Simulation summary

Calculations on tetragonal Ca2PoTe in P4/mmm with PET-MAD-S 1.6 (machine-learned potential) yield a modulus of rigidity (Hill average) of 25.94 GPa, an aggregate Young's modulus Y (VRH) of 63.83 GPa, an energy of mixing ΔE_mix (reference states: CaPo and CaTe, both in space group Fm-3m) of 3.502 meV/atom, an isotropic Poisson ratio (VRH) of 0.231, a longitudinal acoustic velocity (polycrystalline average) of 3.791 km s⁻¹ and an aggregate shear-wave velocity VS of 2.244 km s⁻¹. With SevenNet-l3i5+D3(BJ) (machine-learned potential), we obtain for tetragonal Cs2MoOF5 in I4mm a modulus of rigidity (Hill average) of 4.62 GPa, an aggregate Young's modulus Y (VRH) of 12.45 GPa, a c11 of 19.73 GPa, a c12 of 10.22 GPa, a c13 of 10.80 GPa and a c33 of 19.24 GPa. Calculations on Cs4H3Br in Pmmm with PET-MAD-S 1.6 (machine-learned potential) yield a modulus of rigidity (Hill average) of 5.68 GPa, an aggregate Young's modulus Y (VRH) of 14.37 GPa, an isotropic Poisson ratio (VRH) of 0.265, a longitudinal acoustic velocity (polycrystalline average) of 2.303 km s⁻¹, an aggregate shear-wave velocity VS of 1.302 km s⁻¹ and a Debye temperature from elastic constants of 128.1 K. With PET-OMAD-S (machine-learned potential), we obtain for monoclinic NbPt4Pd2 in C2/m a modulus of rigidity (Hill average) of 82.93 GPa, an aggregate Young's modulus Y (VRH) of 223.4 GPa, an isotropic Poisson ratio (VRH) of 0.347, a longitudinal acoustic velocity (polycrystalline average) of 4.544 km s⁻¹, an aggregate shear-wave velocity VS of 2.201 km s⁻¹ and a Debye temperature from elastic constants of 298.3 K. With PBEsol, we obtain for orthorhombic Hf2ZrN4 in Cmcm a modulus of rigidity (Hill average) of 142.5 GPa, an aggregate Young's modulus Y (VRH) of 359.4 GPa, an isotropic Poisson ratio (VRH) of 0.262, a longitudinal acoustic velocity (polycrystalline average) of 6.575 km s⁻¹, an aggregate shear-wave velocity VS of 3.737 km s⁻¹ and a Debye temperature from elastic constants of 544.4 K. Calculations on Cs2InBr3Cl2 in Cm with SG4 yield a modulus of rigidity (Hill average) of 2.54 GPa, an aggregate Young's modulus Y (VRH) of 6.67 GPa, a highest zone-center phonon frequency of the computed cell of 300.8 1/cm, an energy of mixing ΔE_mix (reference states: Cs2InCl5 and Cs2InBr5, both in space group I4mm) of 2.107 meV/atom, an isotropic Poisson ratio (VRH) of 0.311 and a longitudinal acoustic velocity (polycrystalline average) of 1.609 km s⁻¹. Calculations on Sc2MnRh3 in Cmmm with MACE-MPA-0 (machine-learned potential) yield a modulus of rigidity (Hill average) of 70.19 GPa, an aggregate Young's modulus Y (VRH) of 181.8 GPa, an isotropic Poisson ratio (VRH) of 0.295, a longitudinal acoustic velocity (polycrystalline average) of 5.495 km s⁻¹, an aggregate shear-wave velocity VS of 2.962 km s⁻¹ and a Debye temperature from elastic constants of 393.2 K. With MACE-MPA-0 (machine-learned potential), we obtain for CoGa2 in I4/mmm a modulus of rigidity (Hill average) of 46.64 GPa, an aggregate Young's modulus Y (VRH) of 120.7 GPa, a c11 of 170.1 GPa, a c12 of 46.01 GPa, a c13 of 72.53 GPa and a c33 of 160.2 GPa. With PBEsol, we obtain for orthorhombic RbAgO2 in Cmcm a modulus of rigidity (Hill average) of 13.67 GPa, an aggregate Young's modulus Y (VRH) of 35.74 GPa, an isotropic Poisson ratio (VRH) of 0.308, a longitudinal acoustic velocity (polycrystalline average) of 3.322 km s⁻¹, an aggregate shear-wave velocity VS of 1.751 km s⁻¹ and a Debye temperature from elastic constants of 211.3 K. Calculations on tetragonal NaAuC2 in P4/mmm with PBEsol yield a modulus of rigidity (Hill average) of 25.71 GPa, an aggregate Young's modulus Y (VRH) of 66.16 GPa and an isotropic Poisson ratio (VRH) of 0.287. With PBEsol, we obtain for rhombohedral ordered Rb0.8K0.2H in R-3m a modulus of rigidity (Hill average) of 9.36 GPa, an aggregate Young's modulus Y (VRH) of 22.57 GPa, a c11 of 24.54 GPa, a c12 of 6.31 GPa and a c13 of 7.41 GPa. Calculations on Cr3Ru in P4/mmm with SevenNet-l3i5 (machine-learned potential) (remark: doubtful: it relaxed to a cell whose proportions differ from the given one's by over 8%) yield a modulus of rigidity (Hill average) of 58.46 GPa, an aggregate Young's modulus Y (VRH) of 161.2 GPa, a c11 of 274.0 GPa, a c12 of 214.4 GPa, a c13 of 193.5 GPa and a c33 of 253.2 GPa. Calculations on VIr2Al8 in Immm with MACE-MPA-0 (machine-learned potential) yield a modulus of rigidity (Hill average) of 87.46 GPa, an aggregate Young's modulus Y (VRH) of 219.8 GPa, an isotropic Poisson ratio (VRH) of 0.257, a longitudinal acoustic velocity (polycrystalline average) of 6.362 km s⁻¹, an aggregate shear-wave velocity VS of 3.639 km s⁻¹ and a Debye temperature from elastic constants of 489.4 K. With PET-OMat-S (machine-learned potential), we obtain for trigonal Mn2Co3Ge in P-3m1 a modulus of rigidity (Hill average) of 92.92 GPa, an aggregate Young's modulus Y (VRH) of 241.6 GPa, a c11 of 349.9 GPa, a c12 of 140.0 GPa, a c13 of 115.0 GPa and a c33 of 371.7 GPa. With MACE-MPA-0 (machine-learned potential), we obtain for trigonal LaIrSbO6 in P312 a modulus of rigidity (Hill average) of 43.17 GPa, an aggregate Young's modulus Y (VRH) of 116.6 GPa, a c11 of 206.5 GPa, a c12 of 115.7 GPa, a c13 of 99.10 GPa and a c33 of 150.8 GPa. Calculations on YTa3N6 in P21/m with MACE-MPA-0 (machine-learned potential) yield a modulus of rigidity (Hill average) of 107.0 GPa, an aggregate Young's modulus Y (VRH) of 278.6 GPa and an isotropic Poisson ratio (VRH) of 0.301. Calculations on trigonal In3AlGa2Sb6 in P31m with PBEsol yield a modulus of rigidity (Hill average) of 23.65 GPa, an aggregate Young's modulus Y (VRH) of 60.61 GPa, a highest zone-center phonon frequency of the computed cell of 290.0 1/cm, an energy of mixing ΔE_mix (reference states: InGaSb2 and InAlSb2, both in space group P3m1) of 1.343 meV/atom, an isotropic Poisson ratio (VRH) of 0.281 and an empirical Vickers hardness estimate of 3.571 GPa. Calculations on orthorhombic Ni2Cu2Al2In in Amm2 with PET-OMat-S (machine-learned potential) yield a modulus of rigidity (Hill average) of 34.10 GPa, an aggregate Young's modulus Y (VRH) of 94.00 GPa, a highest zone-center phonon frequency of the computed cell of 309.1 1/cm, an energy of mixing ΔE_mix (reference states: Ni2Cu2Al3 and Ni2Cu2In3, both in space group I4mm) of 45.64 meV/atom, an isotropic Poisson ratio (VRH) of 0.378 and a longitudinal acoustic velocity (polycrystalline average) of 4.889 km s⁻¹. Calculations on Fe4Pt3Ni7 in P4/mmm with SevenNet-0 (machine-learned potential) yield a modulus of rigidity (Hill average) of 56.26 GPa, an aggregate Young's modulus Y (VRH) of 154.2 GPa, a c11 of 304.3 GPa, a c12 of 109.2 GPa, a c13 of 180.7 GPa and a c33 of 241.2 GPa. With PET-OMat-S (machine-learned potential), we obtain for cubic Nb2VMo in F-43m a modulus of rigidity (Hill average) of 17.02 GPa, an aggregate Young's modulus Y (VRH) of 49.56 GPa, a c11 of 261.6 GPa, a c12 of 152.1 GPa, a c44 of 5.63 GPa and an isotropic Poisson ratio (VRH) of 0.456. Calculations on CuSnSbSe3 in P21/m with PBEsol yield a modulus of rigidity (Hill average) of 18.73 GPa, an aggregate Young's modulus Y (VRH) of 48.74 GPa, an isotropic Poisson ratio (VRH) of 0.301, a longitudinal acoustic velocity (polycrystalline average) of 3.236 km s⁻¹ and an aggregate shear-wave velocity VS of 1.726 km s⁻¹. With rVV10, we obtain for trigonal NaLiReI6 in P312 (remark: not the ground state) a modulus of rigidity (Hill average) of 6.01 GPa, an aggregate Young's modulus Y (VRH) of 15.83 GPa, a highest zone-center phonon frequency of the computed cell of 205.9 1/cm, a maximum spin magnetic moment on a single atom of 2.185 μB, an energy of mixing ΔE_mix (reference states: Li2ReI6 and Na2ReI6, both in space group P-31m) of 3.530 meV/atom and an isotropic Poisson ratio (VRH) of 0.317. Calculations on orthorhombic ordered SrNi2Mg0.5Zn2.5 in Cmmm with PET-OMat-S (machine-learned potential) yield a modulus of rigidity (Hill average) of 34.08 GPa, an aggregate Young's modulus Y (VRH) of 88.15 GPa, a highest zone-center phonon frequency of the computed cell of 308.4 1/cm, an energy of mixing ΔE_mix (reference states: SrNi2Zn3 and SrNi2Mg3, both in space group P6/mmm) of -0.778 meV/atom, an isotropic Poisson ratio (VRH) of 0.293 and a longitudinal acoustic velocity (polycrystalline average) of 4.392 km s⁻¹. With PET-OMat-S (machine-learned potential), we obtain for tetragonal Hf2FePtSb2 in I-42d a modulus of rigidity (Hill average) of 69.78 GPa, an aggregate Young's modulus Y (VRH) of 179.2 GPa, a c11 of 231.7 GPa, a c12 of 95.20 GPa, a c13 of 87.03 GPa and a c33 of 240.4 GPa.